RPBE//r2SCAN+rVV10 gives the etch step (*N)2(*NH)Si(CF3) + HF(g) → (*N)2SiF(CF3) + *NH2 (HF breaking the Si-N back bond (to *NH)) on β-Si₃N₄(0001) (NH₂: 6.0 nm⁻², NH: 6.0 nm⁻²) (A_cell = 1.50 nm²) (remark: r2SCAN+rVV10 missed its lab check on barriers; a higher saddle may lie on the way; the path runs on past a lower adduct) an activation barrier relative to the adsorbed reactants of 2.17 eV.
rev-vdW-DF2//r2SCAN+rVV10 predicts that the reaction O-H* + InMe2(dmp) → O-InMe(dmp)* + CH4 (first ligand exchange; dmp = 3-dimethylaminopropyl) on SiO₂(101) (α-cristobalite, 4.9 single silanols/nm²) (A_cell = 1.63 nm²) (remark: r2SCAN+rVV10 missed its lab check on barriers) has an energy barrier relative to the adsorbed reactants of 0.55 eV, a ΔETS (vs. separated reactants) of -0.15 eV and an Ea,rev (from adsorbed products) of 1.26 eV.
RPBE//r2SCAN+rVV10 gives the reaction CH2* → CH* + H* (decomposition of an adsorbed fragment; the group's H moves to a surface Ge atom that is bonded to its site) bridging neighbouring atoms of two dimers in one row (Ge and Ge) on Ge(001)-(2×1) with no spectator adsorbates around the reaction site (in-plane supercell area 2.56 nm²) (remark: r2SCAN+rVV10 missed its lab check on barriers; the surface rearranged as it relaxed) a forward reaction barrier, Ea,fwd of 2.75 eV.
HSE06-D3(BJ)//r2SCAN+rVV10 predicts that the reaction GaCH3(g) + H* → GaH(CH3)* (insertion in a surface bond) at a surface Si atom on Si(111):H (in-plane supercell area 1.15 nm²) (remark: not checked against measurements) has an activation barrier relative to the adsorbed state of 0.61 eV, an energy of the transition state above the separated reactants of 0.15 eV, an activation energy for the back reaction of 1.51 eV and a maximum uphill energy along the reaction pathway, from any state to any later one of 0.61 eV.
ωB97M-V//r2SCAN+rVV10 predicts that the reaction Al(CH3)3(g) → Al(CH3)2* + CH3* (dissociative adsorption; Al(CH3)2 goes to the N rest atom and CH3 to the Al adatom) at an adatom and the nearest rest atom (bare Al and bare N) on clean AlN(000-1)-2×2 with Al adatoms (1.00 nm² cell) (remark: r2SCAN+rVV10 missed its lab check on barriers) has an activation barrier relative to the adsorbed state of 0.07 eV and an energy of the transition state above the separated reactants of -3.60 eV.